Computed values

iridium (space group Fm-3m, #225), kink in the [011]-oriented step on the (100) surface, kinked (11 -2 1) surface without reconstruction, kink separation 8.1 Å, terraces of width 9.9 Å, 11-coordinate iridium atom counting bonds up to 3.25 Å by PBEsol => outward displacement from the bulk position normal to the vicinal surface 0.05 Å, average bond length change relative to bulk -0.6 %, centre of gravity of the occupied d states referenced to the Fermi energy -3.70 eV
cobalt disilicide(311) surface (space group Fm-3m, #225), fluorite-type structure, 16.0 Å slab, relaxed in the 1×1 cell, cut between atomic planes 0.40 Å apart, with Co outermost on one side and Si on the other, on the side cut with Co outermost, for the Si atom 0.45 Å below the outermost atom by r2SCAN (remark: may be of another magnetic state; r2SCAN probably overstates the clean faces' magnetism) => outward displacement from the ideal bulk position 0.38 Å, in-plane shift Δr_∥ from the bulk lattice site 0.09 Å, net Bader charge 0.19 e, shortest Si-Co interatomic distance 2.437 Å
niobium carbide(211) surface (space group Fm-3m, #225), 15.6 Å slab, relaxed in the 1×1 cell, a cut that shares one atomic plane's atoms between the two sides, with C outermost on one side and Nb on the other, on the side cut with C outermost, for the Nb atom 1.68 Å below the outermost atom by r2SCAN (remark: may depend on the slab's thickness; r2SCAN probably overstates the clean faces' magnetism) => outward displacement from the ideal bulk position -0.21 Å, in-plane shift Δr_∥ from the bulk lattice site 0.01 Å, net Bader charge 1.70 e, shortest Nb-C interatomic distance 2.085 Å
nickel monoaluminide (space group Pm-3m, #221), [1-11] step on the (110) surface, stepped (3 2 -1) face without reconstruction, monolayer steps, 5.8 Å terrace width, 10-coordinate Al atom counting bonds up to 2.98 Å by PBEsol => outward displacement from the bulk position normal to the vicinal surface 0.09 Å, average bond length change relative to bulk 0.5 %
copper (space group Fm-3m, #225), kink in the [1-10]-oriented step on the (110) surface, kinked (15 17 -3) surface without reconstruction, kink separation 7.6 Å, terraces of width 9.5 Å, 6-coordinate copper atom counting bonds up to 3.03 Å by PBEsol => outward displacement from the bulk position normal to the vicinal surface -0.16 Å, average bond length change relative to bulk -2.9 %, centre of gravity of the occupied d states referenced to the Fermi energy -2.33 eV
molybdenum disilicide, [1-11] step on the (110) surface, C11b structure, unreconstructed, one layer high, from the vicinal (3 2 -1) surface with terraces 9.8 Å wide, third lowest-energy edge termination in PBEsol at midway chemical potentials, whose least coordinated atom is Mo with 5 neighbours, with 1 fewer Si atom per period than the crystal and its terraces would have, for the Mo atom with 5 neighbours within 3.13 Å by PBEsol => outward displacement from the bulk position normal to the vicinal surface -0.14 Å, average bond length change relative to bulk -4.0 %, centre of gravity of the occupied d states referenced to the Fermi energy -1.94 eV
Ru (space group P63/mmc), open step along [1-100] on the (0001) surface, unreconstructed, one layer high, from the vicinal (1 1 -2 14) surface with terraces 9.4 Å wide, mean of two alternating steps, mean over the Ru atoms with 9 neighbours within 3.15 Å by PBEsol => outward displacement from the bulk position normal to the vicinal surface -0.07 Å, average bond length change relative to bulk -1.2 %, centre of gravity of the occupied d states referenced to the Fermi energy -2.79 eV
molybdenum (space group Im-3m, #229), [001] step on the (110) surface, stepped (750) face without reconstruction, monolayer steps, 13.3 Å terrace width, 13-coordinate Mo atom counting bonds up to 3.25 Å by PBEsol => outward displacement from the bulk position normal to the vicinal surface 0.04 Å, average bond length change relative to bulk -0.6 %, centre of gravity of the occupied d states referenced to the Fermi energy -2.90 eV